Crystal	Symmetry	Case	Functional	Remark	Result
NaTlCdTe2	C2/m	-	hybrid DFT (HSE06)	-	theoretical widest band gap in the vicinity of the Fermi level 1.659 eV; theoretical occupied-unoccupied gap 1.659 eV
PtIn	Pm-3m, no. 221	-	optB88-vdW	-	volume per atom 19 Å³ per atom
Ta6VRu	I4/mmm, no. 139	tin incorporated on the vanadium sublattice (Sn_V), 1 in 4	hybrid DFT (HSE06)	-	electronic DOS in a window of about ±0.4 eV centered on the Fermi energy 0.684 states/eV per atom
Sc6Bi2SbSe3	C2/m, no. 12	-	PET-MAD-S 1.6 (machine-learned potential)	-	volume per atom 23 Å³ per atom
SnSi2Ge3(010) surface	Cmc21, no. 36	10.5 Å film, hydrogen-capped	HSE12s	doubtful: this k-mesh is coarse for a metal	electron affinity (EA) 3.5 eV
Sn3Ge4	Cm	neutral Ge vacancy (site 4 of 8), 42-atom cell	hybrid DFT (HSE06)	-	theoretical occupied-unoccupied gap 0.000 eV
Cd5HgTe6	C2, no. 5	-	DFT (PBEsol)	-	speed of sound (shear waves, polycrystal) 1.512 km/s; Debye temperature from elastic wave velocities 155.9 K
HgIn2S4 (mercury indium sulfide)	I41/amd, no. 141	neutral native sulfur interstitial (S_i), 28-atom cell	DFT (PBEsol)	-	theoretical occupied-unoccupied gap 0.000 eV